DFT results

formula  space group  functional  spectral width of the indefinite-permittivity range [eV]  mean ε2 over 800–2500 nm (interband only, no Drude term)
Ca5Au2Zn  I4/mcm  r2SCAN  0.00  37